DFT results

According to r2SCAN+rVV10, the reaction Ru(tmm)(CO)3 → Ru(tmm)(CO)2* + CO (Ru(tmm)(CO)3 = tricarbonyl(trimethylenemethane)ruthenium) at a full inhibitor layer of 3-hexyne (bound by hexyne + H* → C6H11*; 2.8 per nm²) on native copper oxide modeled as Cu2O(100) with 5.6 bridging OH nm⁻² (1.43 nm² cell) (remark: not checked against measurements) has a ΔE_rxn (separated reactants → adsorbed products) of 2.00 eV.
At the PBE0-D3(BJ)//ωB97X-D3(BJ) level, gaseous AuCl3 (name: gold trichloride) (remark: not checked against measurements) shows an adiabatic ionization energy (AIE) including structural rearrangement of the cation of 9.96 eV, an E(neutral) − E(anion) with both at the neutral equilibrium geometry of 4.09 eV, an EA_adiab of 4.45 eV and a vertical detachment energy (VDE) of the anion of 4.74 eV.
According to r²SCAN, a Ga atom (bonded to 4 O at 1.84 to 1.90 Å) in a-InGaZnO4 (low density, 4.75 g/cc) (defect-free, quenched sample 2) (remark: such values missed their lab check; a learned potential made the glass) has a ⁷¹Ga QCC (C_Q) of 15.0 MHz and an asymmetry parameter of the nuclear quadrupole interaction of 0.45.
According to PBEsol on HSE06 geometries, an O vacancy (charge +2; 1.8 Å into the monoclinic HfO2 from the interface; nearest its centre are O at 1.5 Å, O at 2.2 Å and Hf at 2.2 Å) in a stack of m-HfO2(001) on a-SiO2 (remark: atoms' shifts narrowly missed their lab check; one small model of the interface; atoms move off their sites) has an initial-state O 1s core-level shift (CLS) in binding energy due to the defect for a single atom at 3.3 Å from its centre (lower in value of 2 inequivalent sites there) of 0.74 eV, a defect-induced O 1s BE shift without final-state effects (one atom 3.3 Å from the defect center, higher signed value of the 2 site types there) of 0.89 eV, a defect-induced Hf 4f BE shift in the initial-state approximation (one atom, 3.5 Å from the defect center) of 0.75 eV, an initial-state O 1s core-level shift (CLS) in binding energy due to the defect for a single atom at 3.5 Å from its centre (lower in value of 2 inequivalent sites there) of 0.69 eV and a defect-induced O 1s BE shift without final-state effects (one atom 3.5 Å from the defect center, higher signed value of the 2 site types there) of 1.04 eV.
According to r2SCAN + T-matrix and Boltzmann transport, substitutional F on the P site (FP) in 3C-gallium monophosphide (charge +2, F relaxed off the site, no free-carrier scattering) (remark: this method missed its lab check on dopants that give free carriers; the defect's scattering is probably a little low) has a defect concentration n_d that lowers κ_L by 10% at 300 K of 1e+18 cm^-3 and a defect concentration n_d that lowers κ_L by 50% at 300 K of 1.9e+19 cm^-3.
According to optB88-vdW//r2SCAN+rVV10, the reaction SiMe2(NMe2)2 → C6H17N2Si* + H* (by C-H scission, on the surface's metal atoms; SiMe2(NMe2)2 = bis(dimethylamino)dimethylsilane) on bare TiN(100) (1.16 nm² cell) (remark: not checked against measurements) has a ΔE_rxn (separated reactants → adsorbed products) of -1.05 eV.
According to r²SCAN, RuAl (Pm-3m) (in shear on (112) along [-1-11], other stresses relaxed) (remark: past the first instability in r2SCAN) has a lowest Christoffel eigenvalue ρv² over all propagation directions at 24.5% shear strain of -16.1 GPa.
According to LDA, Pca2₁ ZrO2 with 6.25% Al on cation sites, compensated by vacancies on 1.56% of O sites ((111) film at 0% biaxial strain, one quasi-random Zr30Al2O63 cell, uniform polarization reversal with the polar and spacer layers swapping roles) (remark: the same calculation in r2SCAN+rVV10 missed its lab check; real films switch at far lower fields) has an intrinsic coercive field for forward switching, from the steepest slope of the energy path of 5.6 MV/cm and an E_c,int from the path's maximum slope, backward direction of 4.0 MV/cm.
According to HSE06 ΔSCF on r2SCAN+rVV10 geometries, a Si atom (in C3H7Cl2Si; bonded to C and 2 Cl, and to O of the surface) of reacted Si(nPr)Cl3 (split into C3H7Cl2Si (on O) and Cl (on Si)) on dehydrated amorphous SiO2 with strained, exposed Si sites and 1.4 free OH/nm² (coverage 0.69 per nm²) (remark: not checked against measurements; one small patch, and a learned potential made the glass; the surface is metastable, as it has a lower form; other products may be lower) has a core-level Si 2p3/2 binding-energy shift (relative to Si bonded to C and 3 Cl in gaseous Si(nPr)Cl3) of -0.56 eV.
At the r2SCAN-D4//ωB97X-D3(BJ) level, the gas-phase ion-pair formation e⁻ + Si(CH2Ph)F3 → SiF3⁻ + CH2Ph⁺ + e⁻ (remark: not checked against measurements) shows a 0 K thermochemical threshold energy of 8.60 eV.
At the optB88-vdW//PBE0-D3(BJ) level, the gas-phase reaction CH3OH → CH2OH + H (remark: not checked against measurements) shows a reaction enthalpy Δ_rH at T = 298 K of 390.5 kJ mol⁻¹.
According to r2SCAN+rVV10, Al in an interstitial position (Al(i)) in 2H-molybdenum(IV) selenide (P63/mmc) has a Bader charge on Al for defect charge state q = +2 of 2.05 e and a Bader charge on Al for defect charge state q = +1 of 1.87 e.
At the ωB97X-D3(BJ) level, gaseous AsOI2⁺ (singlet, rearranged, cation of: diiodooxoarsenic) shows a net Hirshfeld charge on the As atom of 0.63 e, a net Hirshfeld charge on the O atom of -0.24 e and a Hirshfeld charge on each I atom of 0.30 e.
According to harmonic transition-state theory on rev-vdW-DF2, the reaction cyclo[C(CH2CH3)(SiI)CHCHCHCH]* → cyclo[C(CH2CH3)(Si)CHCHCHCH]* + I* on Ru/Si-terminated CsCl-type RuSi(110) (remark: this method missed its lab check on barriers; close to its periodic image, so may depend on the cell's size; DFT didn't follow the whole path) has a 200 °C forward rate constant, log10(k/s⁻¹) of 10.6, a 300 °C forward rate constant, log10(k/s⁻¹) of 10.9, a 400 °C forward rate constant, log10(k/s⁻¹) of 11.1 and a log10 k_b (s⁻¹ per site, unit coverages) at 300 °C of 9.4.
At the r²SCAN level, a Zn atom (neighbours O at 1.92, 1.95 and 2.33 Å; H at 1.65 Å; nearest metal Zn at 2.90 Å; 1.65 Å from the defect) at an O vacancy holding one H (charge 0; as H on metal; the missing O was bonded to 1 In, 1 Ga and 1 Zn; nearest metals Zn at 1.8 Å, Ga at 1.8 Å, In at 2.5 Å, Ga at 3.1 Å and Zn at 3.2 Å) in In-Ga-Zn oxide (amorphous, 1:3:2 metal atomic ratio) (remark: not checked against measurements; a learned potential made the glass; the isotropic part lacks core polarization; this form is never the stable one in HSE06) shows a ⁶⁷Zn isotropic hf coupling of -11.0 MHz, a principal ⁶⁷Zn HFCC (smallest in magnitude) of -4.0 MHz, a ⁶⁷Zn HFC tensor principal value of intermediate magnitude of -13.1 MHz and a largest-magnitude principal value of the ⁶⁷Zn hyperfine tensor of -15.9 MHz.
At the a collision-limit estimate on ωB97M-V//PBE0-D3(BJ) level, the gas-phase reaction HfCl2(NH2)2 → HfCl(NH2)2 + Cl (remark: not checked against measurements) shows a maximum possible log10 k∞ at 200 °C, k∞ in s⁻¹ of -40.7, a maximum possible log10 k∞ at 300 °C, k∞ in s⁻¹ of -30.7 and a maximum possible log10 k∞ at 400 °C, k∞ in s⁻¹ of -23.7.
At the rev-vdW-DF2//r2SCAN+rVV10 level, the reaction Sn* + 4 F* + 3 Sn(acac)2(g) → Sn vacancy + SnF(acac)3(g) + 3 SnF(acac)(g) at a top Sn atom (originally bonded to 6 F) on SnF4(001) (1.65 nm² cell) (remark: r2SCAN+rVV10 missed its lab check on which materials etch) shows a ΔE_rxn per atom removed (overall reaction) of 2.46 eV.
At the ωB97M-V//PBE0-D3(BJ) level, the gas-phase reaction AlH2(dmap) → AlH(CH3N(CH3)CH2CH(CH2)O) + H2 (dmap: 1-dimethylamino-2-propoxide) (remark: not checked against measurements) shows a reaction enthalpy Δ_rH at T = 298 K of 131.6 kJ mol⁻¹.
At the r2SCAN+rVV10 level, the reaction [C4H10O3P]* + Mo(PhEt)2 → [C4H10O3P]Mo(PhEt)* + PhEt (Mo(PhEt)2 = bis(ethylbenzene)molybdenum) at a full inhibitor layer of butylphosphonic acid (bound by BuPO3H2 → PC4H10O3* + ½ H2; 5.9 per nm²), less one molecule per cell, on clean Mo(110) (1.54 nm² cell) (remark: not checked against measurements; from a constrained structure, not a true saddle; its electronic state is in doubt; the reference layer relaxed to a lower form) shows an apparent barrier (transition state vs. separated reactants) of 4.89 eV and an energy barrier with respect to the adsorbed state of 5.46 eV.
According to GGA-PBEsol, the (2 -1 1) face of nickel monoaluminide (Pm-3m) (unreconstructed, vicinal to Al-ended (100), lowest-energy edge termination in PBEsol at midway chemical potentials, whose least coordinated atom is Al with 6 neighbours, stoichiometric) (remark: not checked against measurements) has a work function φ of 4.03 eV.
According to ωB97M-V//ωB97X-D3(BJ), the electron-attachment-induced cleavage of vapor-phase TiCl2Br into neutral TiCl2 and the atomic bromine anion (remark: not checked against measurements) has a 0 K thermochemical threshold energy of 0.40 eV.
According to harmonic transition-state theory on RPBE//rev-vdW-DF2, the formation of MoNF4* and HF* from Mo(HF)NF4* on the Mo/N-terminated (001) facet of β-phase Mo2N has a 200 °C forward rate constant, log10(k/s⁻¹) of 13.0, a 300 °C forward rate constant, log10(k/s⁻¹) of 13.1, a 400 °C forward rate constant, log10(k/s⁻¹) of 13.1 and a log10 k_b (s⁻¹ per site, unit coverages) at 300 °C of -2.8.
According to r²SCAN, Pca2₁ HfO2 with In on 6.25% and Nb on 6.25% of the cation sites (stress-free, one quasi-random Hf28In2Nb2O64 cell, uniform polarization reversal with oxygen crossing the cation planes, through Pbcm) (remark: the same calculation in r2SCAN+rVV10 missed its lab check; real films switch at far lower fields) has an intrinsic coercive field for forward switching, from the steepest slope of the energy path of 17.9 MV/cm and an E_c,int from the path's maximum slope, backward direction of 17.5 MV/cm.
At the B3LYP-D4/C-PCM level, the second transition state in the aqueous cleavage of the Si-N bond of Si(NH2)F2-N(SiH3)2 (a cluster model of silicon nitride) by OH⁻ (3 further explicit waters, etchant at 1 mol/L, associative path; at this point: 2 H transfers) shows a Si–N(leaving group) distance of 1.743 Å and an imaginary frequency magnitude of 897 cm-1.